First-principles data

With r²SCAN+rVV10, against HSE06's band edges, we obtain for the P_S defect in BSBr (space group Pca2₁, orthorhombic) a donor level below the CBM of 3.80 eV, an acceptor transition level of the dopant relative to the valence-band maximum of 1.86 eV and an ionization energy of the deepest defect level, measured from the nearer band edge of 1.86 eV. With r²SCAN+rVV10, against HSE06's band edges, we obtain for the Hᵢ defect in CF₂ (space group Pnma, orthorhombic) a donor level below the CBM of 5.45 eV, an acceptor charge transition level referenced to the VBM of 4.27 eV and an ionization energy of the deepest defect level, measured from the nearer band edge of 2.65 eV. With r²SCAN+rVV10, against HSE06's band edges, we obtain for interstitial H in 2H-MoTe2 (space group P63/mmc) a donor level below the CBM of 0.16 eV, an ionization energy of the deepest defect level, measured from the nearer band edge of 0.16 eV and a H⁺ interstitial formation energy at the valence band edge of 0.47 eV. Calculations on interstitial H in WMoS4 (space group Pmma) with r²SCAN+rVV10, against HSE06's band edges yield a donor level below the CBM of 0.53 eV, an acceptor charge transition level referenced to the VBM of 1.13 eV, an ionization energy of the deepest defect level, measured from the nearer band edge of 0.53 eV and a H⁺ interstitial formation energy at the valence band edge of 1.37 eV. With r²SCAN, against HSE06's band edges, we obtain for Te on I's site in Al16P8I13Br11 (space group P1) a donor level below the CBM of 2.75 eV, an acceptor charge transition level referenced to the VBM of 1.08 eV, an ionization energy of the deepest defect level, measured from the nearer band edge of 1.08 eV, a peak position of the acceptor luminescence band of 1.58 eV and a classical capture barrier of 1.60 eV. Calculations on B on Si's site in CsRbSiTe3 (space group C2/m) with r²SCAN+rVV10, against HSE06's band edges yield a donor level below the CBM of 1.29 eV, an acceptor charge transition level referenced to the VBM of 0.88 eV and an ionization energy of the deepest defect level, measured from the nearer band edge of 0.78 eV. Calculations on the Hᵢ defect in Be₄Si₃C₅ (space group I4̄m2, tetragonal) with a hydrogen-like model (on r²SCAN's band mass) (remark: a hydrogen-like estimate) yield a donor level below the CBM of 0.03 eV and an ionization energy of the deepest defect level, measured from the nearer band edge of 0.03 eV. Calculations on the Hᵢ defect in 2H-TaLiS₂ with r²SCAN+rVV10, against HSE06's band edges yield a donor level below the CBM of 0.18 eV and an ionization energy of the deepest defect level, measured from the nearer band edge of 0.18 eV.